Calculated properties

Q: What does r²SCAN give for an O atom (bonded to 3 Ga; 3.02 Å from the defect) at an O vacancy holding one H (charge +1; as H on metal; the missing O was bonded to 2 In and 1 Ga; nearest metals Ga at 1.5 Å, In at 2.2 Å, In at 2.7 Å, Ga at 3.5 Å and Ga at 3.6 Å) in amorphous InGaZnO4 (cooled at 270 K/ps) (remark: not checked against measurements; a learned potential made the glass; without the cell's charged background, about 0.2 eV higher per unit of positive charge; with the core hole its sign may differ)?
A: The initial-state O 1s binding energy relative to the average for oxygen in the defect-free film is 0.57 eV and the ΔE_B(O 1s, initial state) with respect to the same site in the defect-free cell is -0.34 eV.

Q: What does HSE06 ΔSCF on r2SCAN geometries give for a Se atom occupying an O lattice site in baddeleyite (zirconia) (charge 0, on the O site with 3 Zr at 2.05 to 2.16 Å, atom: Zr with 6 O at 2.05 to 2.36 Å and 1 Se at 2.48 Å, 2.5 Å from the defect) (remark: such values missed their lab check, which had only other elements)?
A: The Zr 3d BE shift vs. pristine crystal is -0.48 eV.

Task: estimate the r2SCAN+rVV10 result for the reaction RuCpEt(CO)2 → Ru(C5H5)Et(CO)* + CO* (RuCpEt(CO)2 = dicarbonyl(cyclopentadienyl)(ethyl)ruthenium) at a full inhibitor layer of aniline (bound by aniline → C6H6N* + ½ H2; 1.9 per nm²) on clean Ru(0001) surface (A = 1.57 nm² per cell) (remark: not checked against measurements; the inhibitors move aside, over an unknown barrier).
Answer: transition-state energy referenced to the reactants at infinite separation -1.90 eV, activation energy E_a referenced to the adsorbed state 0.04 eV, inhibitor-induced shift in transition-state energy (inhibited minus uninhibited surface, each at its best site) 1.27 eV and reaction energy before product desorption, relative to the separated reactants -2.18 eV

Q: What does HSE06-D3(BJ)//r2SCAN+rVV10 with a ωB97M-V cluster correction give for the reaction Si(SiH3)4(g) → Si(SiH3)3* + SiH3* (dissociative adsorption) at the two atoms of one dimer (bare Si and bare Si) on silicon (001)-2x1 passivated with chlorine except at the sites involved (in-plane supercell area of 2.36 nm²) (remark: not checked against measurements)?
A: The adsorption energy E_ads of the reactant (negative = exothermic) is -1.31 eV and the reaction energy ΔE (separated reactants → product) is -2.24 eV.